HCOOH(a) → CHOH(a) + O(a) on Ru(10-15) precovered with 1.2 2,4-dimethylpentadienyl/nm² (1.69 nm² cell, dmpd: 2,4-dimethylpentadienyl) was studied in rev-vdW-DF2, where its stretched O-C bond length in the TS geometry (bond breaking) equals 1.91 Å, its imaginary frequency of the transition state (magnitude, rigid slab) equals 328 cm-1, its net atomic Bader charges summed over the adsorbate in the transition state equals -0.72 e and its E_ZPE(TS) − E_ZPE(IS) equals -0.07 eV.